Relaxed structures from a DFT study of one Na atom on free-standing pristine graphene, at 4% biaxial tension

They can include metastable forms and reference structures, such as a clean host or a free molecule. Learned potentials proposed many of the starting structures, and made any amorphous part.

A slab (C72Na), relaxed in r2SCAN+rVV10:
73
Lattice="15.3176 0 0 -7.6588 13.2655 0 0 0 14" pbc="T T F"
C 1.283 0.762 5.905
C 3.834 0.758 5.916
C 6.383 0.757 5.917
C 8.933 0.757 5.917
C 11.482 0.758 5.915
C 14.033 0.761 5.905
C -0.001 1.503 5.905
C 2.559 1.499 5.915
C 5.107 1.495 5.917
C 7.657 1.495 5.917
C 10.207 1.495 5.916
C 12.756 1.499 5.914
C -0.001 2.977 5.914
C 2.555 2.973 5.916
C 5.106 2.969 5.917
C 7.658 2.968 5.917
C 10.209 2.969 5.916
C 12.76 2.972 5.915
C -1.28 3.71 5.915
C 1.277 3.71 5.915
C 3.83 3.707 5.917
C 6.382 3.706 5.917
C 8.933 3.706 5.917
C 11.484 3.707 5.916
C -1.278 5.182 5.916
C 1.276 5.182 5.916
C 3.829 5.181 5.917
C 6.381 5.179 5.917
C 8.934 5.179 5.917
C 11.487 5.181 5.916
C -2.555 5.918 5.916
C -0.001 5.918 5.916
C 2.553 5.917 5.917
C 5.105 5.916 5.917
C 7.657 5.916 5.917
C 10.21 5.916 5.917
C -2.554 7.39 5.917
C -0.001 7.391 5.917
C 2.552 7.39 5.917
C 5.104 7.388 5.917
C 7.658 7.388 5.917
C 10.212 7.389 5.917
C -3.83 8.126 5.917
C -1.278 8.127 5.917
C 1.275 8.127 5.917
C 3.827 8.125 5.917
C 6.38 8.124 5.917
C 8.934 8.124 5.917
C -3.828 9.599 5.917
C -1.277 9.6 5.917
C 1.275 9.6 5.917
C 3.826 9.599 5.917
C 6.379 9.596 5.916
C 8.936 9.596 5.916
C -5.104 10.334 5.916
C -2.553 10.337 5.917
C -0.001 10.338 5.917
C 2.55 10.337 5.917
C 5.101 10.334 5.916
C 7.657 10.329 5.915
C -5.099 11.807 5.915
C -2.551 11.811 5.917
C -0.001 11.811 5.917
C 2.549 11.811 5.917
C 5.097 11.807 5.914
C 7.658 11.803 5.905
C -6.377 12.545 5.905
C -3.826 12.548 5.916
C -1.276 12.549 5.917
C 1.273 12.549 5.917
C 3.823 12.548 5.915
C 6.373 12.545 5.905
Na -0.002 0.018 8.095

A slab (C72Na), relaxed in r2SCAN+rVV10:
73
Lattice="15.3176 0 0 -7.6588 13.2655 0 0 0 14" pbc="T T F"
C 1.266 0.713 5.907
C 3.827 0.717 5.917
C 6.376 0.721 5.914
C 8.926 0.721 5.909
C 11.476 0.721 5.909
C 14.024 0.717 5.912
C -0.018 1.454 5.905
C 2.55 1.455 5.908
C 5.101 1.458 5.916
C 7.65 1.459 5.911
C 10.2 1.459 5.908
C 12.749 1.458 5.91
C -0.017 2.937 5.904
C 2.551 2.937 5.907
C 5.101 2.933 5.915
C 7.651 2.932 5.91
C 10.2 2.932 5.908
C 12.75 2.933 5.909
C -1.294 3.674 5.911
C 1.266 3.678 5.905
C 3.827 3.674 5.915
C 6.375 3.671 5.912
C 8.925 3.67 5.908
C 11.475 3.671 5.908
C -1.289 5.148 5.911
C 3.823 5.148 5.914
C 6.374 5.144 5.911
C 8.926 5.144 5.907
C 11.477 5.144 5.908
C 1.267 5.152 5.913
C -2.565 5.883 5.91
C -0.012 5.886 5.912
C 2.545 5.886 5.914
C 5.098 5.883 5.913
C 7.649 5.881 5.909
C 10.201 5.881 5.907
C -2.563 7.356 5.91
C -0.01 7.357 5.912
C 2.544 7.357 5.913
C 5.097 7.356 5.912
C 7.649 7.354 5.909
C 10.202 7.354 5.909
C -3.84 8.092 5.91
C -1.288 8.093 5.911
C 1.266 8.094 5.912
C 3.82 8.093 5.912
C 6.372 8.092 5.911
C 8.925 8.091 5.91
C -3.838 9.564 5.913
C -1.286 9.566 5.912
C 1.267 9.566 5.911
C 3.819 9.565 5.911
C 6.371 9.564 5.912
C 8.925 9.563 5.912
C -5.116 10.3 5.914
C -2.563 10.301 5.913
C -0.01 10.303 5.911
C 2.543 10.303 5.91
C 5.095 10.301 5.911
C 7.648 10.299 5.913
C -5.114 11.771 5.916
C -2.561 11.774 5.915
C -0.009 11.776 5.912
C 2.543 11.776 5.91
C 5.094 11.774 5.911
C 7.647 11.771 5.914
C -6.393 12.505 5.915
C -3.837 12.509 5.916
C -1.285 12.513 5.914
C 1.266 12.514 5.91
C 3.818 12.513 5.91
C 6.369 12.509 5.912
Na 1.267 2.202 8.096
